Simulation summary

formula & system & functional & remark & d$_{TS}$(H–Si) of the bond formed in the reaction [angstrom] & d$_{TS}$(N–Si) of the bond formed in the reaction [angstrom] & N–H separation at the saddle point for the bond that breaks [angstrom] & Si-Si separation in the transition state, bond broken in the reaction [angstrom] & lower bound on the imaginary frequency of the transition state [cm⁻¹] & ZPE contribution to the energy of the transition state measured from the separated reactants [eV] \\
\hline
dimerized Si(100)-(2×1) surface saturated with one H atom per dimer atom & reaction aniline → NHPh* + H* (by N-H scission, opening one of the surface's Si-Si bonds), A = 1.18 nm² per cell & r2SCAN+rVV10 & the saddle covers only part of the step & 2.55 & 1.96 & 1.03 & 3.17 & 126 & 0.05 \\